Calculated properties

the reaction Ni(dmap)2(g) + SiHCl3(g) + H2(g) → NiSi(s) + CH3N(CH3)CH2C(CH3)O(g) + CH3CHCH2(g) + CH3NCH2(g) + 3 HCl(g) + H2O(g), dmap: 1-dimethylamino-2-propoxide; optB88-vdW//rev-vdW-DF2 (remark: this method missed its lab check, putting depositions too far uphill); reaction energy from total electronic energies 3.10 eV; ΔG_rxn (200 °C, each gas at 1 bar) -0.72 eV; ΔG_rxn (300 °C, each gas at 1 bar) -1.45 eV; ΔG_rxn (400 °C, each gas at 1 bar) -2.17 eV
the reaction W((CH3)3CN)2* → W((CH3)3CN)* + (CH3)3CN* on Si-terminated tetragonal WSi2(112); optB88-vdW//rev-vdW-DF2 (remark: this method puts whole depositions too far uphill); ΔE of reaction with adsorbates at infinite separation 0.09 eV
SiCl3OCH(CH3)2* dissociation into SiCl2OCH(CH3)2* and Cl* on the Si-terminated C49-TiSi2(021) surface (a < c < b); harmonic transition-state theory on RPBE//rev-vdW-DF2 (remark: the saddle is mainly another motion than the bond's breaking; the reactant is unbound in this method, so this means little); log₁₀ of the forward rate constant k_f (s⁻¹) at 200 °C 0.2; log₁₀ of the forward rate constant k_f (s⁻¹) at 300 °C 2.2; log₁₀ of the forward rate constant k_f (s⁻¹) at 400 °C 3.7
amorphous HfO2 with 6.7 OH per nm², surface O atom (bonded to Hf, and to Hf of the adsorbate; level with the adsorbate-free surface's top heavy atom) beside the adsorbed product of the step O-H* + Hf(NMe2)4 → O-Hf(NMe2)3* + HNMe2, coverage 0.84 per nm²; r²SCAN on r²SCAN+rVV10 geometries (remark: one small patch, and a learned potential made the glass; the product may have lower forms); ground-state partial charge on O from Bader analysis -1.22 e; atoms-in-molecules (AIM) charge on O with the core vacancy present and its charge counted -0.72 e
L12 trinickel silicide; r2SCAN meta-GGA (remark: not checked against measurements); λ 0.121; transport EPC constant λ_tr 0.145; logarithmically averaged phonon energy ħω_log 18.5 meV
aqueous-phase scission of the silicon–oxygen bond in SiF3-OSi(OH)3 (a molecular model for SiO2) by the HF2⁻ ion, 3 further explicit waters, etchant at 1 mol/L, an alternative to the lowest path found, associative path; r²SCAN-D4/SMD//B3LYP-D4 (remark: this method missed its lab check); ΔG‡(25 °C, largest rise from reactants or any earlier minimum) 28.3 kJ/mol
the gas-phase ion-pair formation e⁻ + PCl2(NEt2) → PCl2⁻ + NEt2⁺ (rearranged) + e⁻; B2GP-PLYP-D3(BJ)//ωB97X-D3(BJ) (remark: not checked against measurements); thermochemical onset at 0 K 6.63 eV
OH-covered Cu2O(100) (5.6 bridging OH per nm²), a model for native Cu oxide, reaction O-H* + AlMe2(OiPr) → O-AlMe2* + iPrOH (AlMe2(OiPr) = isopropoxodimethylaluminium), 1.43 nm² cell; r²SCAN+rVV10 (remark: this method missed its lab check on barriers; includes a rearrangement of the surface); activation barrier from the adsorbed state 0.60 eV
wurtzite ZnO with Mg on 58.3% of the cation sites, stress-free, one quasi-random Mg28Zn20O48 cell; r²SCAN+rVV10 (remark: this method missed its lab check); high-frequency dielectric constant perpendicular to the c axis 3.29; ε_∞,∥ 3.36
gallium zinc oxide (amorphous, 1 Ga per 5 Zn), Zn atom (bonded to 4 O; 2.63 Å from the defect) at interstitial H (charge -1; as a hydroxyl; nearest metals Zn at 2.4 Å, Zn at 2.4 Å, Zn at 2.6 Å, Zn at 2.6 Å and Zn at 3.3 Å); r2SCAN meta-GGA (remark: not checked against measurements; a learned potential made the glass; it may ionize in a larger cell; metals trap two of the electrons, and in HSE06 such forms are almost never as stable as charge +1; includes a lasting rearrangement of the glass; without the cell's charged background, about 0.2 eV higher per unit of positive charge; with the core hole its sign may differ); Zn 1s binding energy shift without final-state effects, relative to the Zn average in the defect-free film -0.01 eV; defect-induced initial-state shift in the Zn 1s binding energy of the same atom 0.10 eV
gas-phase dissociative ionization e⁻ + Rh(C5Me5)(CO) → Rh(C5Me5) + CO⁺ + 2 e⁻; B2GP-PLYP-D3(BJ)//ωB97X-D3(BJ) (remark: not checked against measurements; a ground state's spin is unsure); thermochemical onset at 0 K 16.57 eV
SiO2 (amorphous, surface OH: 4.1 nm⁻²), band of the rock of CH3 bonded to Si (the highest in wavenumber of 3 such; 2 modes per cell) at the reacting site before the step O-H* + O-SiMe2(NMe2)* → (O)2SiMe2* + HNMe2 (earlier: SiMe2(NMe2)2 binds at O-H and loses NMe2 as HNMe2), 1.5 nm² cell; r²SCAN+rVV10 (remark: such values missed their lab check in r2SCAN+rVV10; one small patch, and a learned potential made the glass); lower end of the band's harmonic frequency range 838 1/cm; harmonic wavenumber of the highest mode in the band 853 1/cm; harmonic wavenumber for polarization perpendicular to the surface 853 1/cm; harmonic wavenumber for an electric field parallel to the surface 840 1/cm
diamond cubic Si (Fd-3m), interstitial Nb, net spin 3 μB at charge +2 and 2 μB at charge +1; DD-r²SCAN + one-dimensional multiphonon theory with HSE06 coupling (remark: such values missed their lab check badly, and real capture can be far faster); direct NMP hole capture cross section, 300 K, charge state +1 1.3e-17 cm²
clean (10-10)-oriented AlN surface, surface Al atom (bonded to 3 N, and to F of the adsorbate; 0.1 Å above the adsorbate-free surface's top heavy atom; one of 2 alike) beside reacted NF3 (split into N (on N) and 3 × F (on Al)), coverage 1.08 per nm²; HSE06 ΔSCF on r²SCAN+rVV10 geometries (remark: its lab check passed, but had no case like this; other products may be lower); binding energy offset of the aluminum 2p3/2 photoemission peak from the substrate's own peak 0.68 eV
gaseous (bis(trimethylsilyl)amido)diethylindium (InEt2(hmds)), N atom (bonded to 2 Si and In), isolated molecule; RPBE ΔSCF on r²SCAN+rVV10 geometries (remark: its lab check passed, but lacked some of these elements); N 1s BE (vs. E_vac, one-point calibration to experiment) 401.46 eV; ΔE_B(N 1s) relative to N bound to 3 H in NH3(g) -4.06 eV
decomposition of surface-bound C2H2 to surface-bound CHC and H on Mo(110) with 10.7 coadsorbed O atoms per nm², 1.12 nm² cell; r²SCAN+rVV10//rev-vdW-DF2 (remark: the same calculation in rev-vdW-DF2 missed its lab check on clean surfaces' barriers; the layer has a lower arrangement that the search missed; the layer rearranges into a higher form than its reference, and a lower one may exist); forward activation barrier from the adsorbed reactant 1.56 eV; transition-state energy relative to that on the clean surface, both referenced to the gas phase 1.17 eV
gas-phase dissociative electron attachment e⁻ + ZnMe2(NCMe) → ZnMe(NCMe)⁻ (as loosely held pieces) + CH3, NCMe: acetonitrile; B2GP-PLYP-D3(BJ)//ωB97X-D3(BJ) (remark: not checked against measurements); thermochemical onset at 0 K 2.05 eV
Si2 on Si-terminated NiSi2(111); rev-vdW-DF2 (remark: an adsorbate's atoms are at most weakly bonded to each other; some starts fell apart, so it may be short-lived); shortest bond between an Si atom of the adsorbate and an Si atom of the surface 2.28 Å; nearest surface Ni distance from adsorbate Si 2.46 Å; d(Si–Si) in the adsorbate 2.92 Å
the reaction CHNH* → CNH* + H* on Si-terminated TaSi2(10-12); optB88-vdW//rev-vdW-DF2 (remark: the same calculation in rev-vdW-DF2 missed its lab check; the surface itself rearranges); forward activation barrier from the adsorbed reactant 1.14 eV
one Pt atom filling a monovacancy 2.2 Å beneath the Rh(111) surface; rev-vdW-DF2 (remark: this method missed its lab check on pure metals); substitutional formation energy E_form (Pt supplied by solid platinum, Rh removed to solid rhodium) 0.01 eV; E_segr from a like site at 4.3 Å depth to this site (negative if exothermic) 0.07 eV
clean amorphous InGaZnO4, surface Zn atom (bonded to 3 O, and to As of the adsorbate; 1.6 Å below the adsorbate-free surface's top heavy atom) beside intact adsorbed AsH3, coverage 0.86 per nm²; r²SCAN ΔSCF on r²SCAN+rVV10 geometries (remark: its lab check passed, but had no case like this; one small patch, and a learned potential made the glass; its calibration, in a metal, may not carry over); Zn 2p3/2 core ionization energy (relative to the vacuum level of the surface with no adsorbate, calibrated using one experimental peak) 1027.69 eV
unsupported (111) nanosheet comprising 5 cationic layers of m-Hf0.5Zr0.5O2 (P21/c), Hf and Zr in alternate planes, with 1 HCl taken up on each face per 49 Å² cell; r²SCAN on r²SCAN+rVV10 geometries (remark: not checked against measurements; sensitive to the arrangement of H); absolute vacuum-level difference between the two surfaces 0.03 eV
β-silicon nitride (P63/m), V_N center, in its lowest form at each charge; HSE06 hybrid DFT (remark: not checked against measurements); charge-state +1 relaxation volume, Fermi level pinned to the valence band edge -2.9 Å3; ΔV_rel (q = +1, E_F = E_C) -0.7 Å3; ∂E^f/∂ε_biax, (001) plane, tensile ε > 0, q = +1, E_F = VBM 84 meV/%; strain coefficient of the formation energy for uniaxial stress along [100], tension positive, charge state q = +1, E_F = VBM 24 meV/%
CH2OH adsorbed on the Ru(0001) surface with 1.9 preadsorbed EtCp ligands per nm², 1.59 nm² cell; r²SCAN+rVV10//rev-vdW-DF2 (remark: the same calculation in rev-vdW-DF2 missed its lab check on clean surfaces; the clean surface's cell may differ in width); adsorption energy penalty vs. the clean surface (positive = weaker binding) 0.14 eV
gaseous GaCl3(CO), name: carbonyltrichlorogallium; B2GP-PLYP-D3(BJ)//ωB97X-D3(BJ) (remark: not checked against measurements); vertical ionisation energy (VIE) 11.36 eV; adiabatic IE 10.77 eV; vertical EA 0.05 eV; AEA 1.83 eV; vertical detachment energy (VDE) of the anion 2.98 eV
gaseous HfBr3⁺, singlet, cation of: hafnium tribromide; ωB97X-D3(BJ); Hf–Br interatomic distance (central atom to ligand) 2.395 Å; Br-Hf-Br bond angle 112 degrees
crystalline InGaZnO4 (R3m) containing 7.7×10²⁰ cm⁻³ of substitutional Sn on 6.25% of the Zn positions, crystal with Ga and Zn in separate layers, periodic array of neutral dopants, at the undoped r2SCAN lattice, no spin-orbit coupling; LAK on r²SCAN geometries (remark: not checked against measurements; its carriers just fill a band of the ordered array, and might be free in a random alloy); theoretical ΔE_g on doping (host-like band edges) -0.091 eV
Si2N2O (amorphous), one triplet O2 molecule, at one cell's bottleneck, in a ring of 6 Si, 5 N and 1 O atoms, centred 1.85 Å from the nearest atom of the undisturbed glass, closest contact O to N 2.36 Å; r²SCAN+rVV10 (remark: a learned potential made the glass; the search can miss sites where the gas takes an electron or reacts; for the intact gas, which may also react with the glass); hop distance over the barrier 4.2 Å; maximum displacement of any glass atom between the initial and final states of the hop 0.3 Å; saddle-point energy of that single hop relative to its higher-energy endpoint (lower-precision settings) 0.40 eV; energy barrier for that single jump from its lower-energy side at coarser settings 2.46 eV
wurtzite GaN with La on 16.7% of the cation sites, (0001) film at +2% biaxial strain, one quasi-random Ga40La8N48 cell, single domain; r2SCAN meta-GGA (remark: not checked against measurements); second-order elastic constant C11 236 GPa; second-order elastic constant C12 100 GPa; second-order elastic constant C13 91 GPa; second-order elastic constant C33 267 GPa; second-order elastic constant C44 71 GPa
ZnTe (F-43m), interstitial Mo; r²SCAN+rVV10 with HSE06 band edges (remark: a lower state may be missing; spin-orbit coupling matters here, and is left out; less sure for a partly filled d or f shell; a charge may not be stable; an unsure finite-size correction); (3+/2+) thermodynamic transition level above the valence band edge 0.17 eV; (3+/2+) thermodynamic transition level below the conduction band edge 2.15 eV
gaseous IrOF⁻, doublet, anion of: fluorooxoiridium; ωB97X-D3(BJ); harmonic wave number ν̃ of vibration 1 of 4 in order of increasing energy 61 1/cm; harmonic wave number ν̃ of vibration 2 of 4 in order of increasing energy 64 1/cm; harmonic wave number ν̃ of vibration 3 of 4 in order of increasing energy 577 1/cm; harmonic wave number ν̃ of vibration 4 of 4 in order of increasing energy 1000 1/cm
Kr + Kr system (two neutral atoms in free space), lowest electronic state found, relative to the separate atoms; scalar-relativistic MP2 (remark: the same calculation in r2SCAN missed its lab check on noble gases' repulsion below 80 eV); V(r = 0.6 Å) 1148.1 eV; V(r = 0.7 Å) 659.9 eV; V(r = 0.8 Å) 410.9 eV; V(r = 0.9 Å) 271.6 eV; V(r = 1 Å) 185.7 eV; V(r = 1.1 Å) 128.8 eV